Simulation summary

Calculations on the (112̄0) face of Ag₅Al (P3̄m1, no. 164) (film thickness 8.7 Å) with DFT (PBEsol) yield a specific surface energy of 1.2 J/m².

With SG4, we obtain for the (110) face of SrAuAg (Pnma, no. 62) (film thickness 7.9 Å) a work function of 3.2 eV.

With SOGGA, we obtain for aluminum-site thallium in Co₂AlSi₂ (P3̄m1, no. 164) (on 1 of 6 sublattice sites) a substitution energy of 3.3 eV.

Calculations on a neutral indium vacancy defect in In₂CuMnS₄ (I4̄2m, no. 121) (32-atom host supercell) with mBEEF yield a density of states N(E) averaged over approximately EF ± 0.4 eV of 0.177 states/eV per atom, a spin polarisation near the Fermi level of -35.19 %, a total spin magnetic moment of the cell of 19.52 Bohr magnetons and a highest spin magnetic moment among all atomic sites of 4.399 Bohr magnetons.

With DFT (r2SCAN), we obtain for Ca substituting for Ba (13-fold site) in Ba2LaRh (P4/nmm) (1 in 16) a theoretical E_gap (HOMO-LUMO) of 0.000 eV.

With DFT (r2SCAN), we obtain for a neutral hafnium vacancy defect (next to 3 Hf, 1 Mo and 12 V) in Hf₃V₈Mo (Cm, no. 8) (36-atom host supercell) a density of states N(E) averaged over approximately EF ± 0.4 eV of 1.318 states/eV per atom.

With DFT (r2SCAN), we obtain for K₂Li₄LuScSb₄ (C2/m, no. 12) a theoretical VBM–CBM gap of 0.6 eV.

With HSE03, we obtain for a (11-20) film of Zr4CSb2As (about 7 Å thick, with Bi for the outermost Sb) a theoretical VBM–CBM gap of 0.0 eV.

Calculations on the (001) surface of RuRh2 (I4/mmm) (11.3 Å film) with DFT (PBEsol) yield a density of states N(E) averaged over approximately EF ± 0.2 eV of 1.130 states/eV per atom.

Calculations on Hf substituting for Zn in LiNbO3-type ZnTiO3 (R3c) (1 in 8) with DFT (r2SCAN) yield a lattice parameter along the a axis of 5.124 Å, a length of lattice vector c of 13.79 Å, a mean dopant–neighbour distance over the 6 closest atoms of 2.082 Å and a relative change in mean atomic volume of 1.498 %.

Calculations on Sr3PSb (Pmmn) with PET-MAD-S 1.6+D3(BJ) (machine-learned potential) yield a Voigt–Reuss–Hill shear modulus of 24.42 GPa, an aggregate Young's modulus Y (VRH) of 60.28 GPa, a highest Γ-point phonon frequency of the simulation cell of 234.3 1/cm, an isotropic Poisson ratio (VRH) of 0.234, a longitudinal wave velocity of the polycrystalline aggregate of 4.142 km/s and a polycrystalline transverse sound velocity of 2.440 km/s.

With hybrid DFT (HSE06), we obtain for MgSc3Ir2 (P4/mmm) a theoretical VBM–CBM gap of 0.0 eV.